LAK on r2SCAN geometries run on non-crystalline In–Ga–Zn oxide with [In]:[Ga]:[Zn] = 3:2:1, In atom (bonded to 4 O; to 6 O without the defect; 2.04 Å from the defect) at an O vacancy (charge 0; the missing O was bonded to 2 In and 2 Ga; nearest metals Ga at 1.7 Å, Ga at 1.8 Å, In at 2.0 Å, In at 2.4 Å and In at 3.5 Å) (remark: such values missed their lab check, which had only other elements; a learned potential made the glass; includes a lasting rearrangement of the glass; the sign means little, as η is near 1) finished: nuclear quadrupole interaction constant C_Q(¹¹⁵In) = -298 MHz
HSE06 on r2SCAN geometries run on amorphous In-Ga-O with In:Ga = 2:1, In atom (bonded to 5 O; 3.59 Å from the defect) at an O vacancy (charge 0; the missing O was bonded to 2 In and 1 Ga; nearest metals In at 1.9 Å, In at 2.1 Å, Ga at 2.2 Å, In at 3.6 Å and In at 3.6 Å) (remark: such values missed their lab check, which had only other elements; a learned potential made the glass; it may ionize in a larger cell) finished: nuclear quadrupole interaction constant C_Q(¹¹⁵In) = -278 MHz